DFT results

Within DFT (PBEsol), La2IrO5 in I4/m is found to have a volume of 14.4 Å^3/atom.